DFT results

Calculations on cubic AuBe2 [Fd-3m, No. 227] (wavelength: 633, thickness: 10) with r2SCAN, for the best-conducting or the mean polarisation (remark: above a zero of ε1 at 2.12 eV that is too damped to count) yield an energy ħω_pl of the lowest plasma resonance (highest-conductivity or mean polarisation) of 18.36 eV.
With r2SCANh, we obtain for B1 quicklime a theoretical bandgap of 5.08 eV. Experimentally, it has a band gap of 7.0 eV (NaCl type, approximate value).
Calculations on imiterite Ag2HgS2 with the Bethe-Salpeter equation for an X-ray absorption spectrum (on r2SCAN's bands) yield a σ_abs at the first S K-edge XAS peak (BSE) of 0.24 Mb.
With HSE06 with spin-orbit coupling, we obtain for orthorhombic PbGa2O4 [Ama2, No. 40] a m*_DOS,e (n side) of 1.98 m_e and a theoretical smallest vertical gap relative to the band gap E_g of 0.05 eV.